First-principles data

1. hexagonal PtIrMg4Si2 in #187: DFT-LDA (remark: doubtful: it includes the strain energy of another functional's geometry) formation enthalpy -0.63 eV per atom
2. trigonal ZnPbS2 in #156, P replacing S (PS) (site 4 of 4), 1 of 16 replaced: HSE06+D3(BJ) computed widest gap in the density of states around E_F 0.812 eV, computed occupied-unoccupied gap 0.000 eV
3. rhombohedral LaSrPSe in #160, neutral Sr-on-La antisite (SrLa), 28-atom simulation cell, with respect to the elemental phases: r2SCAN meta-GGA defect formation energy 1.95 eV
4. orthorhombic MoTiW2S8 in #25: r2SCAN-L mean density of states in a window of roughly ±0.4 eV centred on E_F 0.273 states/eV per atom
5. ZrMoN in P4/nmm, (100) surface, 4.8 Å film: r2SCAN meta-GGA average nearest-neighbor distance ⟨d_NN⟩ 2.105 Å, vertical distance between the film's topmost and bottommost nuclei 3.134 Å, shortest interatomic distance 2.028 Å
6. trigonal HgCdMg2Se4 in #156, In replacing Cd (InCd), 1 of 4 replaced: WC (remark: doubtful: it includes the strain energy of another functional's geometry) substitutional energy 0.69 eV
7. monoclinic ordered Hf0.5Ti0.5Ni in #11, (100)-oriented surface, 14.2 Å thick film: mBEEF mean density of states in a window of roughly ±0.2 eV centred on E_F 0.716 states/eV per atom
8. Ni2ZrMg, thin film exposing the (010) face, approximately 10 Å thick, indexed in the ordered unit cell, with Cd on the outermost Mg sites: BEEF-vdW workfunction 4.13 eV
9. Ga7N3SbAs3 in R3: PET-OMAD-S (machine-learned potential) shear modulus (VRH average) 50.90 GPa, polycrystalline Young's modulus (Hill) 129.2 GPa, single-crystal elastic constant C11 173.5 GPa, single-crystal elastic constant C12 54.38 GPa, single-crystal elastic constant C13 48.11 GPa, single-crystal elastic constant C33 191.0 GPa
10. Ba2Ag2S2Se in C2/m, (001) surface, 17.8 Å film: rev-vdW-DF2 E_vac − E_CBM 3.46 eV
11. cubic AgPdSrBa in #216, Ni replacing Ag (NiAg), 1 of 8 replaced: r2SCAN meta-GGA substitutional energy 1.01 eV
12. wurtzite gallium arsenide in #186, Bi replacing As (BiAs), 1 of 24 replaced: DFT-LDA (remark: doubtful: it includes the strain energy of another functional's geometry) substitutional energy 1.18 eV
13. MgCdZn2Se4 in Cm: DFT (PBEsol) incompressibility 57 GPa
14. rhombohedral InPd3Ba2 in #166: r2SCAN+SOC mean density of states in a window of roughly ±0.4 eV centred on E_F 0.574 states/eV per atom
15. trigonal GaBaNaF6 in #149: HSE06 hybrid DFT lattice constant a 5.590 Å, length of lattice vector c 5.391 Å
16. rhombohedral VTiSc2O6 in #146: DFT (PBEsol) (remark: not the ground state) formation enthalpy -3.12 eV per atom
17. Rh2In5 in C2/m: PET-OMat-S (machine-learned potential) V/N 21.1 Å³/atom
18. Pb2SnSSe2 in P-3m1: DFT-LDA (remark: doubtful: the gap is so narrow that the bands may be crossed or inverted) computed min. direct gap 0.035 eV
19. monoclinic CoI2O6 in #4, S replacing O (SO) (site 1 of 6), 1 of 24 replaced: PBEsol+DMFT largest persistent d-electron local moment in the paramagnet 2.863 μ_B, max. d-shell μ_inst 2.890 μ_B
20. monoclinic Ti6C5 in #12, (110)-oriented surface, 8.7 Å thick film: r2SCAN meta-GGA γ_surf 2.90 J/m^2
21. monoclinic Sn5S6 in #12: BEEF-vdW effective mass of electrons 0.70 mₑ
22. CdZn3S3Te in Imm2: PET-OMat-S (machine-learned potential) formation enthalpy -0.64 eV per atom
23. orthorhombic Ba2PN3 in #63, (110)-oriented surface, 10.9 Å thick film: DFT (PBEsol) computed min. direct gap 1.095 eV
24. orthorhombic AlIn5As2Sb4 in #25, neutral In vacancy defect (VIn) (site 5 of 5), 24-atom simulation cell, with respect to the elemental phases: PET-OMat-S (machine-learned potential) (remark: doubtful) defect formation energy 0.18 eV
25. monoclinic Sr2GeNAs in #11, (010)-oriented surface, 7.9 Å thick film: r2SCAN meta-GGA E_vac − E_CBM 2.63 eV
26. monoclinic Au2K3RbSb2 in #6, neutral Sb vacancy defect (VSb) (10-fold site), 32-atom supercell: HSE06 hybrid DFT (remark: doubtful: the moment doesn't fit the electron count, so bands are partly filled on this k-mesh) computed widest gap in the density of states around E_F 0.968 eV, computed occupied-unoccupied gap 0.000 eV, total magnetic moment per cell 0.753 μ_B, largest on-site spin moment 0.026 μ_B
27. trigonal FeRbO6I in #149: LAK computed widest gap in the density of states around E_F 1.085 eV, computed occupied-unoccupied gap 1.085 eV
28. rhombohedral Al2In5N3As4 in #160, Zn replacing In (ZnIn) (site 5 of 5), 1 of 15 replaced: SG4 (remark: doubtful: it includes the strain energy of another functional's geometry) substitutional energy -0.44 eV
29. tetragonal AlCo2W in #123: DFT (PBEsol) mean density of states in a window of roughly ±0.2 eV centred on E_F 0.462 states/eV per atom, average Fermi velocity 3.941 10⁵ m/s, shear modulus (VRH average) 145.3 GPa, polycrystalline Young's modulus (Hill) 364.4 GPa, single-crystal elastic constant C11 466.9 GPa, single-crystal elastic constant C12 118.7 GPa
30. tetragonal AgYSe2 in #113, Ba replacing Y (BaY), 12.5% Ba doping: r2SCAN meta-GGA lattice constant a 6.894 Å, length of lattice vector c 4.297 Å, mean distance between the dopant and its 6 nearest neighbours 3.139 Å, ΔV_atom/V_atom 3.814 %
31. tetragonal AuSrP in #119: MACE-MPA-0 (machine-learned potential) lowest q = 0 optical phonon frequency ν_opt (minus sign if imaginary) 50.19 cm⁻¹
32. orthorhombic AlInPSb in #17: HSE06 hybrid DFT formation enthalpy -0.32 eV per atom